crystal & case & functional & remark & result \\
\hline
MeNH2 adsorbed on hydroxylated α-Al2O3(0001), with 15.3 bridging OH per nm² & adsorbed without dissociation, 0.73/nm² & HSE06-D3//r2SCAN+rVV10 & not checked against measurements & adsorption energy, defined as E(adsorbate/surface) − E(surface) − E(free adsorbate) -0.58 eV \\
RuCp2 adsorbed on bare Ge(100), with buckled dimers (p(2×2)) & adsorbed without dissociation, 0.78/nm² & r2SCAN+rVV10 & this method missed its lab check; partly dissociated, with a bond stretched by over 18% & adsorption energy, defined as E(adsorbate/surface) − E(surface) − E(free adsorbate) -1.31 eV \\
BuNH2 adsorbed on Si(100)-(2×1), with one OH and one H on each dimer, and every OH on the same side of the row & adsorbed without dissociation, 0.85/nm² & rev-vdW-DF2//r2SCAN+rVV10 & not checked against measurements & adsorption energy, defined as E(adsorbate/surface) − E(surface) − E(free adsorbate) -0.93 eV \\
AlHF2 on Ir(111) & - & r2SCAN+rVV10//rev-vdW-DF2 & the same calculation in rev-vdW-DF2 missed its lab check; a bond is so stretched that an adsorbate may be little more than its pieces & energy of adsorption (negative = exothermic) -3.12 eV; E_form (ref. Al(s), HF(g), H2(g)) -5.29 eV \\
trimethyl(pyrrolidino)silane adsorbed on Ru(0001), with a full layer of H in fcc hollows & adsorbed without dissociation, 0.99/nm² & vdW-DF2 & not checked against measurements & adsorption energy, defined as E(adsorbate/surface) − E(surface) − E(free adsorbate) -0.65 eV \\
N2O on clean W(110) & adsorbed without dissociation, 0.88/nm² & r2SCAN+rVV10 & this method missed its lab check; at best metastable, as a reacted form is lower in r2SCAN+rVV10 & adsorption energy, defined as E(adsorbate/surface) − E(surface) − E(free adsorbate) -3.00 eV \\
Pt(MeCp)Me3 adsorbed on bare anatase TiO2(101) & coverage 0.86 per nm², intact & rev-vdW-DF2//r2SCAN+rVV10 & not checked against measurements & adsorption energy, defined as E(adsorbate/surface) − E(surface) − E(free adsorbate) -0.67 eV \\
Mo(NMe2)4 adsorbed on amorphous HfO2 with 6.7 OH per nm² & coverage 0.84 per nm², intact & RPBE-D3//r2SCAN+rVV10 & not checked against measurements; one small patch, and a learned potential made the glass; at best metastable, as a reacted form is lower in r2SCAN+rVV10 & adsorption energy, defined as E(adsorbate/surface) − E(surface) − E(free adsorbate) -0.97 eV \\